{"compound": "amorphous InGaZnO4 with 6.9 OH per nm²", "system": "surface Zn atom (bonded to 4 O; 2.6 Å below the adsorbate-free surface's top heavy atom) beside the adsorbed product of the step O-H* + O-HfCl3* → (O)2HfCl2* + HCl (earlier: HfCl4 binds at O-H and loses Cl as HCl), coverage 0.86 per nm²", "method": "HSE06 ΔSCF on r2SCAN+rVV10 geometries", "remark": "its lab check passed, but had no case like this; one small patch, and a learned potential made the glass; the surface is metastable, as it has a lower form; its calibration, in a metal, may not carry over; the product may have lower forms", "EB(Zn 2p3/2) (adsorbate-free surface E_vac = 0, calibrated to one experimental line) [eV]": 1026.17}
{"compound": "fluorinated wurtzite ZnO(10-10), with 11.9 F per nm²", "system": "surface Zn atom (bonded to 3 O and F; 2.6 Å below the surface's top heavy atom; one of 4 alike)", "method": "PBEsol ΔSCF on r2SCAN+rVV10 geometries", "remark": "its lab check passed, but had no case like this; the surface is metastable, as it has a lower form; its calibration, in a metal, may not carry over", "Zn 2p3/2 core ionization energy (vacuum-level reference, calibrated using one measured peak) [eV]": 1027.75}